DFT results

According to r2SCAN+rVV10, Sc₅Sb₄S [I4/mmm] has a crystal elongation from the Wulff construction of 1.01, a flatness of the equilibrium crystal shape of 1, a relative area of the most exposed facet family in the Wulff construction of 67 %, a surface energy weighted by Wulff facet area fractions of 0.632 J/m^2, a ΔE_f (5 nm particle) of -1.146 eV atom⁻¹ and a sphericity Ψ of the equilibrium particle shape of 0.81.
At the r2SCAN+rVV10 level, a (110)-oriented TiTaN₂ surface [P4/mmm] shows a γ_surf of 1.7 J/m^2.
At the derived from HSE06, and from the study of self-trapping (r2SCAN, with the carrier's self-interaction removed), with any spin-orbit correction level, Ag₂MoO₄ [P1̄] shows a computed separation of the self-trapped hole level from the CBM (any SOC correction included in the gap) of 2.18 eV.
According to the study of doping limits (r2SCAN+rVV10, against HSE06's band edges), AgCdInSe₃ [Cm] has a depth of the n-type pinning level below the bottom of the conduction band of -0.22 eV and a p-type Fermi-level pinning energy above the valence-band maximum of 0.21 eV.